Calculated properties

Task: estimate the RPBE ΔSCF on r2SCAN+rVV10 geometries result for a surface Co atom (bonded to 9 Co, and to Cl of the adsorbate; level with the adsorbate-free surface's top heavy atom; one of 6 alike) beside reacted GaCl3 (split into ClGa (on Co) and 2 × Cl (on Co)) on clean Co(0001) (coverage 1.19 per nm²) (remark: its lab check passed, but had no case like this; its calibration, in a metal, may not carry over; other products may be lower; about the mean of a spin-split line).
Answer: core-level Co 2p3/2 binding energy (from the Fermi level, calibrated to one measured line) 778.06 eV